We ran PBEsol on r2SCAN+rVV10 geometries on a shorted capacitor of polar (Pca21) Hf0.5Zr0.5O2 (001) between Mo(110) electrodes (8 cation planes thick, ordered alloy, bcc Mo strained to fit the film, abrupt single-domain model, polarization counted from cubic fluorite, with 1/6 O removed for each outermost cation at its top interface) (remark: not checked against measurements; such voltages were far off in lab checks, mostly with the wrong sign) and found that its built-in potential at zero displacement field (top minus bottom electron barrier) is 0.06 V. We ran LDA on r2SCAN+rVV10 geometries on the W/o-Hf0.5Zr0.5O2/W stack in short circuit ((001)-oriented Pca2_1 film, (110)-oriented metal) (8 cation planes thick, ordered alloy, bcc W strained to fit the film, abrupt single-domain model, polarization counted from cubic fluorite, with 1/2 O added and 1/2 H added for each outermost cation at its top interface) (remark: not checked against measurements; such voltages were far off in lab checks, mostly with the wrong sign) and found that its built-in potential at zero displacement field (top minus bottom electron barrier) is -0.04 V. When a shorted capacitor of wurtzite Al0.67Sc0.33N (0001) between Al(111) electrodes (8 cation planes thick, ordered alloy with zigzag chains of the rarer cation, fcc Al strained to fit the film, abrupt single-domain model, with 2/3 N added for each outermost cation at its top interface) is calculated with RPBE on r2SCAN+rVV10 geometries (remark: not checked against measurements; an electrode reconstructed; such voltages were far off in lab checks, mostly with the wrong sign), the built-in potential at zero displacement field (top minus bottom electron barrier) is -0.02 V. When a P4mm BaTiO3(001) slab between two RuO2-terminated SrRuO3(001) electrodes held at the same potential (17 cation planes thick, ending in BaO, cubic perovskite SrRuO3 strained to fit the film, abrupt single-domain model, with Ca in place of all the outermost cations at its top interface) is calculated with TASK on r2SCAN+rVV10 geometries (remark: not checked against measurements; sensitive to spin; a band edge is near the Fermi level in r2SCAN+rVV10, so carriers may spill into the film; such voltages were far off in lab checks, mostly with the wrong sign), the built-in potential at zero displacement field (top minus bottom electron barrier) is 0.05 V. When a shorted capacitor of polar (Pca21) Hf0.5Zr0.5O2 (111) between Ru(0001) electrodes (6 cation planes thick, ordered alloy, hcp Ru strained to fit the film, abrupt single-domain model, polarization counted from cubic fluorite, with 1/2 N added for each outermost cation at its top interface) is calculated with RPBE on r2SCAN+rVV10 geometries (remark: not checked against measurements; such voltages were far off in lab checks, mostly with the wrong sign), the built-in potential at zero displacement field (top minus bottom electron barrier) is 0.16 V. When (0001)-oriented wurtzite Al0.67Sc0.33N between short-circuited titanium-terminated TiN(111) electrodes (8 cation planes thick, ordered alloy with zigzag chains of the rarer cation, rock-salt TiN strained to fit the film, abrupt single-domain model, with 1/3 N removed for each outermost cation at its top interface) is calculated with PBEsol on r2SCAN+rVV10 geometries (remark: not checked against measurements; the electrode is strained by up to 5.6%; a band edge may be pinned at the Fermi level; such voltages were far off in lab checks, mostly with the wrong sign), the built-in potential at zero displacement field (top minus bottom electron barrier) is -0.64 V.